First-principles data

Q: What does r²SCAN with spin–orbit coupling + Boltzmann transport with a constant mean free path give for hexagonal BaGe3 [P63/mmc, no. 194] (r2SCAN-relaxed structure) (remark: the same calculation in r2SCAN missed its lab check; so anisotropic that a polycrystal's value can lie far from the mean)?
A: The n_H(295 K) from the magnitude of the mean Hall coefficient is 0.590 ×10²² cm⁻³ and the Hall mobility per nm of mean free path at 295 K is 5.95 cm²/(V s).

Q: What does DFT (r2SCAN) give for an O atom (bonded to 2 In and 1 Ga; 3.53 Å from the defect) at an O vacancy holding one H (charge -1; as H on metal; the missing O was bonded to 4 In; nearest metals In at 1.9 Å, In at 2.4 Å, In at 2.7 Å, In at 2.9 Å and In at 3.5 Å) in amorphous In-Ga-Zn oxide (In:Ga:Zn = 2:1:1) (remark: such values missed their lab check; a learned potential made the glass; it may ionize in a larger cell; metals trap two of the electrons, and in HSE06 such forms are almost never as stable as charge +1)?
A: The ¹⁷O quadrupole coupling C_Q (eQV_zz/h) is 4.94 MHz and the asymmetry parameter of the nuclear quadrupole interaction is 0.30.

Q: What does rev-vdW-DF2 give for atomic O on the Si-terminated C54-TiSi2(111) surface (axes a < b < c, the most weakly bound atom of an adsorbed layer of 10.3 O atoms/nm² (7 per cell), with the others left on the surface, most stable site) (remark: the clean surface is partly reconstructed; metastable, as a structure with one of the layer's atoms under the surface lies lower)?
A: The lowest of the three vibrational frequencies of O (host atoms fixed) is 205 1/cm, the middle of the three vibrational frequencies of O (host atoms fixed) is 393 1/cm and the frozen-host frequency of the hardest of the three vibrational modes of the oxygen atom is 759 1/cm.

Task: estimate the r²SCAN+rVV10 result for RuO4 on clean TiN(100) (0.86 intact molecules per nm²) (remark: partly dissociated, with a bond stretched by over 18%).
Answer: E_def,surf 4.60 eV, E_def(adsorbate) 10.65 eV, ΔE_int of the deformed adsorbate and slab -24.00 eV, nonlocal dispersion contribution to the adsorption energy -0.42 eV, zero-point energy change upon adsorption (ΔZPE) 0.01 eV and ω_max of the adsorbate (harmonic) 786 1/cm